crystal, symmetry, case, theory, remark, result
regular network In-O bond near the interface of a-In3GaZn2O8 with an a-HfO2 overlayer, -, "2.3 Å into the amorphous In3GaZn2O8 from interface 1, total charge 0, reaction: among the atoms of In-O + HF, a step that breaks O-H and forms O-H", r2SCAN+rVV10, one path at one site in one model; not checked against measurements, energy of the initial state with respect to the neutral site plus free HF -0.65 eV; final-state energy relative to the isolated neutral site and gas-phase HF -0.25 eV
gas-phase dissociative ionization e⁻ + MoF5(SMe) → MoF5⁺ + SMe + 2 e⁻, -, -, B2GP-PLYP-D3(BJ)//ωB97X-D3(BJ), not checked against measurements, 0 K thermochemical threshold energy 11.59 eV
H⁻ production by DEA to gas-phase AlH(CF3) with Al(CF3) as the neutral fragment, -, -, r2SCAN-D4//ωB97X-D3(BJ), not checked against measurements, 0 K thermochemical threshold energy 1.45 eV
decomposition of an adsorbed C6 chain to adsorbed CCCC and adsorbed C2 on CoSi(100) with mixed Co/Si termination, -, chain-C6: a chain of bare carbon atoms, rev-vdW-DF2, not checked against measurements, reaction energy at infinite separation of the adsorbed species 0.56 eV
"hydroxylated monoclinic ZrO2(-111), with 4.5 bridging OH per nm², carrying the product of O-H* + MoO2Cl2 → O-MoO2Cl* + HCl", -, "reaction MoO2Cl* + H2 → MoHOCl(OH)*, in-plane cell area 1.33 nm², pressure of the gas 10 Pa", transition-state theory on r2SCAN+rVV10, "not checked against measurements; the precursor's own reaction is doubtful; the product can fall back, so it assumes a further step that takes 1 s; with estimated vibrations", "log10 of the site-normalized net reaction rate in s⁻¹ at 150 °C, with competing channels neglected -17.7; log10 of the site-normalized net reaction rate in s⁻¹ at 250 °C, with competing channels neglected -16.5; log10 of the site-normalized net reaction rate in s⁻¹ at 350 °C, with competing channels neglected -15.7; log10 of the site-normalized net reaction rate in s⁻¹ at 450 °C, with competing channels neglected -15.2"
BaPb3, R-3m, r2SCAN-relaxed structure, r2SCAN + spin-orbit coupling, -, Fermi velocity averaged over the Fermi surface 5.16 ×10⁵ m/s
beta-Si3N4 (0001) (clean surface), -, "N atom (in C2H6N; bonded to 2 C, and to Si of the surface) of the adsorbed product of the step SiMe3(NMe2) → SiMe3* + NMe2*, θ = 0.67 nm⁻²", PBEsol ΔSCF on r2SCAN+rVV10 geometries, "not checked against measurements; the surface is metastable, as it has a lower form; the product may have lower forms", ΔE_B(N 1s) relative to N bound to one Si and 2 C in gaseous (CH3)3SiN(CH3)2 0.07 eV
gaseous In(OH)2, -, name: dihydroxoindium, r2SCAN-D4//ωB97X-D3(BJ), not checked against measurements, IP_vert 8.60 eV; IP_ad 7.81 eV; vertical electron affinity (VEA) 1.76 eV; AEA 2.27 eV; vertical detachment energy (VDE) of the anion 2.54 eV
reaction Ru(C2H5)Cp(CO)2* + H* → Ru(C2H5)(CO)2* + CpH* on Ru(10-15), -, -, harmonic transition-state theory on optB88-vdW//rev-vdW-DF2, "the same calculation in rev-vdW-DF2 missed its lab check on barriers; only an estimate, as no saddle converged", "log10 of the forward reaction rate per site in s⁻¹ at unit coverages and 200 °C -3.4; log10 of the forward reaction rate per site in s⁻¹ at unit coverages and 300 °C -0.3; log10 of the forward reaction rate per site in s⁻¹ at unit coverages and 400 °C 1.8; log10 of the reverse rate coefficient in s⁻¹ per surface site at 300 °C, for unit coverages of the reacting species -13.2"
H-Ge(110) surface with each top Ge atom singly terminated, -, "etch step (*Ge)(*GeH)2GeH + H2O(g) → (*GeH)2GeH(OH) + *GeH (H2O breaking the Ge-Ge back bond), in-plane cell area of 1.36 nm²", rev-vdW-DF2//r2SCAN+rVV10, r2SCAN+rVV10 missed its lab check on barriers; a higher saddle may lie on the way; the saddle covers only a later part of the step, "activation barrier relative to the adsorbed reactants 1.24 eV; saddle-point energy relative to the separated-reactant asymptote 1.10 eV; effective activation energy E_a,eff (greatest rise from any state to any later state) 1.24 eV"
(101) surface of α-cristobalite SiO2 bearing 2.4 trimethylsiloxy and 2.4 OH groups per square nanometer, -, "surface C atom (bonded to 3 H, and to O of the adsorbate; 1.5 Å below the adsorbate-free surface's top heavy atom) beside reacted atomic O (turned into CH3O (with CH3 from the slab, on Si)), θ = 0.61 nm⁻²", r2SCAN ΔSCF on r2SCAN+rVV10 geometries, "its lab check passed, but had no case like this; one of several forms of this termination; other products may be lower", carbon 1s ionisation energy referred to the adsorbate-free surface's vacuum level after calibration against a single measured line 291.44 eV
trigonally bonded (sp²) a-BN, -, "one H2 molecule, bottleneck in one glass cell, ring composition 8 B + 8 N, center-to-nearest-atom distance 2.03 Å in the unperturbed host, shortest contact r(H···B) = 2.16 Å", transition-state theory on r2SCAN+rVV10, "not checked against measurements; the glass is a bond-switching model; for the intact gas, which may also react with the glass; uncertain by an order of magnitude or more; a real film may be far more permeable", "log_10 of the 25 °C dilute-gas permeability through that cell, expressed in mol s⁻¹ m⁻¹ Pa⁻¹ -23.1; log_10 of the 200 °C dilute-gas permeability through that cell, expressed in mol s⁻¹ m⁻¹ Pa⁻¹ -19.4; log_10 of the 400 °C dilute-gas permeability through that cell, expressed in mol s⁻¹ m⁻¹ Pa⁻¹ -17.5"